First-principles data

PS3Se [P21/c] by r²SCAN -> r2SCAN gap without the coupling 1.87 eV
FKSe2Zr [P21/m] by r²SCAN -> r2SCAN gap without the coupling 1.52 eV
silicon(IV) sulfide (SiS2) [P21/c] by r²SCAN -> r2SCAN gap without the coupling 3.58 eV
magnesium gallium aluminum telluride (MgGaAlTe4) [I-4] by r²SCAN -> r2SCAN gap without the coupling 1.81 eV
lithium strontium niobium oxide (LiSr2Nb3O10) [C2] by r²SCAN -> r2SCAN gap without the coupling 2.04 eV
Al2O6SiSr [C2/c] by r²SCAN -> r2SCAN gap without the coupling 4.60 eV
BaNaO9P3 [P212121] by r²SCAN -> r2SCAN gap without the coupling 6.32 eV
radium dichloride (RaCl2) [Fm-3m] by r²SCAN -> r2SCAN gap without the coupling 5.86 eV
lithium indium aluminum chloride (LiInAl2Cl8) [P-3m1] by r²SCAN -> r2SCAN gap without the coupling 4.76 eV
BrClH2O2Pb2 [Cm] by r²SCAN -> r2SCAN gap without the coupling 3.15 eV
CdInSbTe [R3m] by r²SCAN -> r2SCAN gap without the coupling 0.54 eV
C7H12AgNO3S [C2] by r²SCAN -> r2SCAN gap without the coupling 3.59 eV
tungsten molybdenum telluride (WMo2Te6) [P-6m2] by r²SCAN -> r2SCAN gap without the coupling 0.96 eV
AgBeF3 [C2/c] by r²SCAN -> r2SCAN gap without the coupling 2.68 eV
Ba2FN [P-3m1] by r²SCAN -> r2SCAN gap without the coupling 1.83 eV
lithium scandium platinum silicide (LiScPtSi) [F-43m] by r²SCAN -> r2SCAN gap without the coupling 1.36 eV
rubidium zinc sulfide (Rb6ZnS4) [P63mc] by r²SCAN -> r2SCAN gap without the coupling 2.20 eV
Hg2ZnTe3 [Cc] by r²SCAN -> r2SCAN gap without the coupling 0.23 eV
cesium platinum phosphide (Cs2PtP2) [Cmcm] by r²SCAN -> r2SCAN gap without the coupling 0.88 eV
C10H12ClNO3 [P21] by r²SCAN -> r2SCAN gap without the coupling 3.67 eV
thallium copper gallium bromide (TlCuGa2Br8) [P-3] by r²SCAN -> r2SCAN gap without the coupling 1.85 eV
barium lanthanum gallium telluride (Ba2LaGaTe5) [P-1] by r²SCAN -> r2SCAN gap without the coupling 1.41 eV
B2BaO13S3 [Pnma] by r²SCAN -> r2SCAN gap without the coupling 7.23 eV
Cs2LiAs [Cmcm] by r²SCAN -> r2SCAN gap without the coupling 1.38 eV